Task: estimate the derived from AMSET without the carriers' screening of phonons (r2SCAN's bands fitted to HSE06's, with spin-orbit coupling), and from the phonons' Boltzmann equation (r2SCAN) result for Ba4In2Se5Te2 (#44) (temperature: 600, bands: hse06, carriers: electrons, doping: 19).
Answer: ZT_max (n-type, T = 600 K, κph scaled from 300 K) 0.243

Q: What does r2SCAN+rVV10 give for Au2SnSr2 (#127)?
A: The K0 is 51 GPa.

Task: estimate the r2SCAN+rVV10, from the optical spectrum result for Pr3SbTe2 (Immm).
Answer: free-carrier plasma frequency ωp 4.62 eV

Task: estimate the r2SCAN meta-GGA result for K2S3 (#36).
Answer: phononic thermal conductivity κph parallel to the crystallographic a axis at 300 K from the BTE at the r2SCAN level 0.96 W/mK, κ_lat,b (300 K, BTE, r2SCAN) 1.00 W/mK, r2SCAN BTE lattice thermal conductivity along c at 300 K 0.80 W/mK, phonon MFP at 50% of cumulative κL at 300 K from the Boltzmann transport equation with r2SCAN 8.0 nm, directionally averaged lattice thermal conductivity κl at 300 K for a monoisotopic composition (Peierls–Boltzmann equation, r2SCAN) 0.92 W/mK and four-phonon contribution to the total scattering rate of heat-carrying phonons at 300 K (BTE, r2SCAN) 14.2 %

Q: What does r2SCAN meta-GGA give for the (110) surface of LaTaN3 (P21/c)?
A: The surface formation energy is 1.44 J/m².

Task: estimate the r2SCAN meta-GGA result for B6InLa4Ni2 (#65).
Answer: magnetic moment per atom 0.00 μB per atom

Task: estimate the r2SCAN+U, with HSE06's ε∞ result for H6MnO6Ra2 (#14).
Answer: εs 14.7

Q: What does r2SCAN meta-GGA give for beta-Al2O5Ti (#63)?
A: The degree of cancellation of the positive thermal expansivity contribution by negative-γ phonon modes at T = 300 K (r2SCAN meta-GGA) is 1 %, the mean linear thermal expansion coefficient at 300 K within the full quasi-harmonic approximation (r2SCAN) is 7.2 10⁻⁶/K and the mean (∂P/∂T)_V (300–1000 K, r2SCAN) is 5.11 MPa/K.
In experiments on it, the linear thermal expansion coefficient is 9.7 10⁻⁶/K (mean).